Simulation summary

Crystal	Symmetry	lab value	Method	Remark	Result
Ta2AsP	Cm	-	r²SCANh	-	volume 16 Å³/atom
Hf2ZrTa3Fe6	Cmmm	-	optB88-vdW	-	net moment 0.2 μB/atom
NiB	Pnma	NiB (orthorhombic, Cmcm): formation enthalpy = -46.4 kJ/mol (298 K)	TM	-	energy of formation -0.3 eV/atom
Cu4TiTe3S	Cm	-	DFT-PBEsol	doubtful	mean electronic relative permittivity 13.10; long-wavelength refractive index (mean over directions) 3.620